We ran r²SCAN on Sr₂YBiSe₅ (P-1) and found that its theoretical min. direct gap is 2.74 eV.
When FePb₂Sb (P4/nmm) is calculated with r2SCAN+rVV10 (remark: the magnetic order is undecided), the maximum atomic magnetic moment μ_max is 2.94 μ_B, the saturation magnetic polarisation Js is 0.31 T, the absolute spin polarisation at the Fermi level is 18 % and the energy by which FM order is favored over the best competing order is 0.0 meV per magnetic atom.
When KRuO₃ (R-3) is calculated with HSE06, the V/N is 14.5 Å3/atom.
We ran r2SCAN+rVV10 on In2SnO4 (Pbca) and found that its theoretical min. direct gap is 1.50 eV.
When Cu₂MgIn₂S₅ (Cm) is calculated with r²SCAN, the net magnetization is 0.00 μ_B/atom.
When CrMn7BeAl3B8 (Pmm2) is calculated with r²SCAN (remark: the magnetic order is undecided), the maximum atomic magnetic moment μ_max is 2.35 μ_B.
We ran r²SCAN on MoGa₂Si (Cmcm) and found that its formation energy from the elements is -0.11 eV/atom.
We ran r2SCAN+U on FeInGaAlO₆ (P3m1) and found that its formation energy from the elements is -2.22 eV/atom.
When TlSe-type InGaTe₂ is calculated with r2SCAN+rVV10, the crystal density is 6.12 g/cm^3, the ΔE vs. competing phases is 79 meV per atom, the cohesive energy per atom is 3.02 eV/atom and the electronic DOS g(EF) is 0.05 per eV per atom.
We ran r2SCAN+U+rVV10 on the (301) surface of Cs3MnCl5 (I4/mcm) and found that its surface formation energy is 0.27 J/m^2.
We ran rev-vdW-DF2 on Rb₅K₄Pt₂C₄I₅ (C2/m) and found that its formation energy from the elements is -0.79 eV/atom.
When SnNbF₆ (I4/mmm) is calculated with r2SCAN+rVV10, the net magnetization is 0.00 μ_B/atom.